Computed values

Compound  Space group  Theory  Mixing energy relative to In₂O₃ and Ga₂O₃ in the R3̄c structure [meV per atom]
ordered In₁.₅Ga₀.₅O₃  R3  PBEsol+D3(BJ)  17.78